[r2SCAN on r2SCAN+rVV10 geometries] bare Ta(110), surface Ta atom (bonded to 10 Ta, and to O of the adsorbate; level with the adsorbate-free surface's top heavy atom; one of 2 alike) beside reacted EtOH (split into C2H5O (on Ta) and H (on Ta)), coverage 0.81 per nm² (remark: other products may be lower): Q_Bader of Ta (ground state) = 0.16 e, Bader charge of Ta with the core hole (hole charge included) = -0.53 e, CLS_max − CLS_min for Ta 4f7/2 over like atoms (initial state) = 0.18 eV
[r2SCAN on r2SCAN+rVV10 geometries] TaN(100) (cubic, clean, distorted), surface Ta atom (bonded to 5 N, and to Si of the adsorbate; 0.6 Å below the adsorbate-free surface's top heavy atom) beside reacted SiH2I2 (split into H2ISi (on Ta) and I (on Ta)), coverage 0.65 per nm² (remark: the thin slab distorts; the surface is metastable, as it has a lower form; other products may be lower): Q_Bader of Ta (ground state) = 1.82 e, Bader charge of Ta with the core hole (hole charge included) = 1.28 e
[r2SCAN on r2SCAN+rVV10 geometries] bare non-crystalline InGaZnO4, Ta atom (bonded to 5 Cl, and to O of the surface) of intact adsorbed TaCl5, coverage 0.86 per nm² (remark: one small patch, and a learned potential made the glass; partly dissociated, with a bond stretched by over 18%; a bond of the surface opens; less sure, as electrons probably drifted into a level that the hole pulls down): Bader charge of Ta with the core hole (hole charge included) = 2.33 e, number of electrons gained by the adsorbate on core-hole formation from Bader analysis, which overestimates the charge transfer = 0.39